First-principles data

When Zn9Au4Ag2 (P-3m1) is calculated with r2SCAN, the states at Fermi level with spin-orbit coupling is 0.18 per eV per atom.